Simulation summary

DFT-r2SCAN gives the (100) surface of CdMgS2 (space group P-4m2, no. 115) (top layer CdS, then MgS, from the bulk band edges) an electron affinity of 4.08 eV.

DFT-HSE06 predicts that the (010) surface of Sr2Sn(Se4)(OH)6·6H2O (space group P-1, no. 2) (top layer H, then a half-occupied layer of O and H, from the bulk band edges) has an electron affinity of 3.83 eV.

DFT-r2SCAN gives the (001) surface of gallium niobate (GaNbO4) (space group C2/m, no. 12) (top layer 2 O, then Ga, from the bulk band edges) an electron affinity of 3.46 eV.

DFT-r2SCAN gives the (11-1) surface of Be2Ge2AsP3 (space group C2, no. 5) (top layer P, then BeGe, from the bulk band edges) an electron affinity of 4.45 eV.

DFT-r2SCAN gives the (0001) surface of PdAs2O6 (space group P-31m) (ending in half a plane of Pd over 3 O, from the bulk band edges) an electron affinity of 4.13 eV.

r²SCAN+rVV10 predicts that the (010) surface of H5As3O10 (space group P-1) (ending in H over O and H, from the bulk band edges) has an electron affinity of 3.47 eV.

DFT-HSE06 predicts that the (101) surface of yttrium scandate (YScO3) (space group Ibca, no. 73) (top layer YO2, then O, from the bulk band edges) has an electron affinity of 0.49 eV.

DFT-HSE06 predicts that the (111) surface of CrRu2Ge (space group Fm-3m, no. 225) (top layer Ge, then Ru, from the bulk band edges) has an electron affinity of 4.20 eV.

DFT-HSE06 predicts that the (110) surface of stannite-type HgCu2GeS4 (top layer a half-occupied layer of Cu, then S, from the bulk band edges) has an electron affinity of 4.97 eV.

DFT-r2SCAN gives the (112) surface of cristobalite-type boron arsenate (top layer O, then BAs, from the bulk band edges) an electron affinity of 5.32 eV.

DFT-HSE06 predicts that the (110) surface of PdAg3F7 (space group Cm, no. 8) (top layer F, then Ag, from the bulk band edges) has an electron affinity of 6.70 eV.

DFT-r2SCAN gives the (110) surface of V2Pt3S8 (space group Pbam, no. 55) (top layer Pt, then S, S and V, from the bulk band edges) an electron affinity of 5.18 eV.

DFT-HSE06 gives the (0001) surface of MgSnB2O6 (space group R-3, no. 148) (top layer a half-occupied layer of Mg, then BO3, from the bulk band edges) an electron affinity of 1.04 eV.

r²SCAN+U+rVV10 predicts that the (101) surface of C14H28CoN2O12 (space group P-1, no. 2) (top layer H2N (out of H5NO2), then 2 C (out of C2O), 2 C (out of C2H), 2 H (out of 3 H) and C, from the bulk band edges) has an electron affinity of 3.50 eV.

DFT-HSE06 predicts that the (120) surface of wurtzite-stannite copper cadmium germanium sulfide (space group Pmn21, no. 31) (top layer Ge, then CuS, from the bulk band edges) has an electron affinity of 4.17 eV.

DFT-HSE06 predicts that the (100) surface of Tm2ZnS4 (space group Pnma) (ending in Tm over 2 S, from the bulk band edges) (remark: 4f levels left out) has an electron affinity of 3.84 eV.

DFT-HSE06 gives the (10-10) surface of Ba3Bi2TeO9 (space group P-3c1) (ending in O over BaBi, from the bulk band edges) an electron affinity of 1.52 eV.

r²SCAN+rVV10 predicts that the (010) surface of CsCu2Sc3Te6 (space group C2/m) (ending in CsCu2Sc3Te6 over CsCu2Sc3Te6, from the bulk band edges) has an electron affinity of 4.14 eV.

DFT-r2SCAN predicts that the (100) surface of BiCoZr (space group F-43m, no. 216) (top layer a half-occupied layer of Co, then ZrBi, from the bulk band edges) has an electron affinity of 2.97 eV.

DFT-r2SCAN predicts that the (100) surface of lammerite (copper(II) arsenate) (top layer Cu, then a half-occupied layer of O and O, from the bulk band edges) has an electron affinity of 5.17 eV.

DFT-HSE06 gives the (110) surface of AlInP2 (space group I-42d, no. 122) (top layer P, then InAl, from the bulk band edges) an electron affinity of 3.58 eV.

DFT-HSE06 predicts that the (001) surface of Zn2GeSiP4 (space group I-4, no. 82) (top layer a half-occupied layer of ZnGe, then 2 P, from the bulk band edges) has an electron affinity of 2.99 eV.

DFT-HSE06 gives the (01-1) surface of PtCuF6 (space group P-1, no. 2) (top layer a half-occupied layer of F, then a half-occupied layer of F and 2 F, from the bulk band edges) an electron affinity of 6.06 eV.

r²SCAN+rVV10 predicts that the (010) surface of Mg4Te3S (space group Pmn21) (ending in Mg2Te2 over MgS, from the bulk band edges) has an electron affinity of 3.22 eV.

DFT-HSE06 gives the (131) surface of CrMg5S6 (space group C2/m, no. 12) (top layer CrMg5S6, then CrMg5S6, from the bulk band edges) an electron affinity of 2.42 eV.

DFT-HSE06 gives the (10-11) surface of Cu2Mg2Sr3P4 (space group P-3m1, no. 164) (top layer Cu, then P, Sr, Mg and P, from the bulk band edges) an electron affinity of 2.39 eV.

DFT-HSE06 gives the (21-34) surface of BiLa3O6 (space group R-3, no. 148) (top layer LaO2, then La, from the bulk band edges) an electron affinity of 0.23 eV.

DFT-r2SCAN gives the (101) surface of α-KHF2 (space group I4/mcm) (ending in half a plane of K over F, from the bulk band edges) an electron affinity of -0.35 eV.

DFT-HSE06 gives the (010) surface of β-tellurium dioxide (space group Pbca, no. 61) (top layer O, then Te, O and O, from the bulk band edges) an electron affinity of 3.79 eV.

r²SCAN+rVV10 gives the (13-1) surface of C14H8AgN5 (space group C2/c, no. 15) (top layer NH, then H, H, NH and 2 H, from the bulk band edges) an electron affinity of 3.82 eV.

r²SCAN+rVV10 gives the (11-1) surface of C12H8Hg2I4N6 (space group P-1, no. 2) (top layer H (out of CH3), then CH2 (out of CH3) and 2 C, from the bulk band edges) an electron affinity of 4.73 eV.

DFT-HSE06 gives the (010) surface of BiLaCaSrO6 (space group Pc, no. 7) (top layer O, then O and LaO, from the bulk band edges) an electron affinity of 3.13 eV.